First-principles data

amorphous In-Ga-Zn oxide (In:Ga:Zn = 2:3:1), Ga atom (neighbours O at 1.78, 1.82 and 1.91 Å; nearest metal In at 3.09 Å; 1.77 Å from the defect) at an O vacancy (charge +1; the missing O was bonded to 2 In and 1 Ga; nearest metals In at 1.7 Å, Ga at 1.8 Å, In at 2.5 Å, Ga at 2.9 Å and Zn at 3.0 Å)
functional: LAK on r2SCAN geometries
remark: a learned potential made the glass; this form is never the stable one in HSE06
s-channel spin population in the atom's projector augmented-wave sphere: 0.037 electrons
p-projected spin density integrated over the atomic PAW sphere: 0.068 electrons
d spin density integrated over the atom's PAW sphere: 0.014 electrons